DFT results

Task: estimate the r2SCAN result for La₃Mg₄ (I4/mmm, tetragonal).
Answer: shear modulus μ 20.4 GPa, Young modulus 50.2 GPa, Poisson's ratio 0.23, mass per unit volume 4.15 g/cc, bulk modulus under hydrostatic loading 31.3 GPa and elastic anisotropy index Aᵁ 1.1

Task: estimate the r2SCAN result for Co₂NiPt₃ (Cmmm, orthorhombic).
Answer: shear modulus μ 104 GPa, Young modulus 272 GPa, Poisson's ratio 0.30, mass per unit volume 15.9 g/cc, bulk modulus under hydrostatic loading 227 GPa and elastic anisotropy index Aᵁ 0.70

Q: What does r2SCAN give for Sc₄MgAg₂Zn (R3̄m, rhombohedral)?
A: The shear modulus μ is 33.6 GPa, the Young modulus is 87.8 GPa, the Poisson's ratio is 0.31, the mass per unit volume is 4.97 g/cc, the bulk modulus under hydrostatic loading is 75.8 GPa and the elastic anisotropy index Aᵁ is 1.1.

Q: What does r²SCAN+U give for Y2V2O7 (Fd-3m)?
A: The shear modulus μ is 97.2 GPa, the Young modulus is 253 GPa, the Poisson's ratio is 0.30, the mass per unit volume is 5.20 g/cc, the bulk modulus under hydrostatic loading is 211 GPa and the elastic anisotropy index Aᵁ is 0.12.

Q: What does r2SCAN give for RbCr₃S₅ (C2/m, monoclinic)?
A: The shear modulus μ is 38.1 GPa, the Young modulus is 93.9 GPa, the Poisson's ratio is 0.23, the mass per unit volume is 3.78 g/cc, the bulk modulus under hydrostatic loading is 56.4 GPa and the elastic anisotropy index Aᵁ is 0.49.

Q: What does r2SCAN give for Ti2V2C3 (C2/m)?
A: The shear modulus μ is 135 GPa, the Young modulus is 336 GPa, the Poisson's ratio is 0.24, the mass per unit volume is 5.14 g/cc, the bulk modulus under hydrostatic loading is 218 GPa and the elastic anisotropy index Aᵁ is 0.11.

Task: estimate the r²SCAN+rVV10 result for NdTeCl (P4/nmm).
Answer: shear modulus μ 34.0 GPa, Young modulus 87.2 GPa, Poisson's ratio 0.28, mass per unit volume 6.29 g/cc, bulk modulus under hydrostatic loading 66.8 GPa and elastic anisotropy index Aᵁ 0.34

Task: estimate the r2SCAN result for HoPdAs (Pnma, orthorhombic).
Answer: shear modulus μ 56.7 GPa, Young modulus 147 GPa, Poisson's ratio 0.29, mass per unit volume 10.1 g/cc, bulk modulus under hydrostatic loading 118 GPa and elastic anisotropy index Aᵁ 0.13

Q: What does r2SCAN give for VFeCoRh (I4̄m2, tetragonal)?
A: The shear modulus μ is 75.7 GPa, the Young modulus is 200 GPa, the Poisson's ratio is 0.32, the mass per unit volume is 8.88 g/cc, the bulk modulus under hydrostatic loading is 183 GPa and the elastic anisotropy index Aᵁ is 2.3.

Task: estimate the r2SCAN result for CaIn2S4 (P4122).
Answer: shear modulus μ 23.1 GPa, Young modulus 62.3 GPa, Poisson's ratio 0.35, mass per unit volume 3.90 g/cc, bulk modulus under hydrostatic loading 68.4 GPa and elastic anisotropy index Aᵁ 0.91
In experiments on CaIn2S4 (spinel, Fd-3m), the density is 4.1 g/cm³.

Task: estimate the r²SCAN+rVV10 result for AlSiS₃ (P3̄1m, trigonal).
Answer: shear modulus μ 23.1 GPa, Young modulus 58.5 GPa, Poisson's ratio 0.26, mass per unit volume 2.56 g/cc, bulk modulus under hydrostatic loading 27.6 GPa and elastic anisotropy index Aᵁ 15

Q: What does r²SCAN+rVV10 give for EuAt₂ (P3̄m1, trigonal)?
A: The shear modulus μ is 7.1 GPa, the Young modulus is 17.9 GPa, the Poisson's ratio is 0.27, the mass per unit volume is 6.85 g/cc, the bulk modulus under hydrostatic loading is 12.7 GPa and the elastic anisotropy index Aᵁ is 1.0.